DFT results

r²SCAN run on Co4Ni5 (space group I4/mmm) finished: Co 3d PDOS per atom integrated over occupied states = 7.7, normalized first moment of the occupied Co 3d projected density of states about EF = -3.02 eV, Ni 3d PDOS per atom integrated over occupied states = 8.8, normalized first moment of the occupied Ni 3d projected density of states about EF = -2.38 eV
r²SCAN run on La2PdIn2 (space group C2/m) finished: In 5s PDOS per atom integrated over occupied states = 1.2, normalized first moment of the occupied In 5s projected density of states about EF = -5.47 eV, In 5p PDOS per atom integrated over occupied states = 2.1, normalized first moment of the occupied In 5p projected density of states about EF = -1.63 eV
r²SCAN run on V2Mo2Cr (space group Cmcm) finished: V 3d PDOS per atom integrated over occupied states = 3.9, normalized first moment of the occupied V 3d projected density of states about EF = -1.62 eV, Mo 4d PDOS per atom integrated over occupied states = 5.3, normalized first moment of the occupied Mo 4d projected density of states about EF = -2.43 eV, Cr 3d PDOS per atom integrated over occupied states = 5.1, normalized first moment of the occupied Cr 3d projected density of states about EF = -1.74 eV
r²SCAN run on Ce2HTe2F (space group P-6m2) finished: Te 5s PDOS per atom integrated over occupied states = 1.6, barycentre of the filled part of the Te 5s band referenced to the valence band edge Ev = -10.99 eV, Te 5p PDOS per atom integrated over occupied states = 4.5, barycentre of the filled part of the Te 5p band referenced to the valence band edge Ev = -2.46 eV, F 2p PDOS per atom integrated over occupied states = 5.5, barycentre of the filled part of the F 2p band referenced to the valence band edge Ev = -6.82 eV